Computed values

r²SCAN predicts that Ca5Zr3Ge6SiTeO28 (No. 1) has a calculated band gap of 3.48 eV.

HSE gives Sr2Bi2NiMnGe2O12 (No. 9) a calculated band gap of 1.35 eV.

r2SCAN+rVV10 predicts that Rb2PdCr2Te2Se2 (No. 42) has a calculated band gap of 0.73 eV.

r²SCAN predicts that Fe6CoRh2 (No. 139) has a calculated band gap of 0.00 eV.

HSE gives ZnMnSe2 (No. 122) a calculated band gap of 2.95 eV.

r²SCAN gives ZrTa2C2 (P3m1) (no spin) a calculated band gap of 0.00 eV.

HSE gives Hg2W9O27 (No. 8) a calculated band gap of 0.76 eV.

r2SCAN+rVV10 predicts that Pb2ZrO4 (No. 135) (no spin) has a calculated band gap of 2.59 eV.

r2SCANh predicts that Lu2MgTaO5N (No. 7) has a calculated band gap of 4.93 eV.

r2SCAN+U gives Mo2OF4 (No. 9) a calculated band gap of 2.69 eV.

GW (G0W0 from r2SCAN) predicts that RbLi(NO3)2 (No. 148) has a calculated band gap of 7.05 eV.

r²SCAN gives YIn3N4 (No. 156) a calculated band gap of 0.00 eV.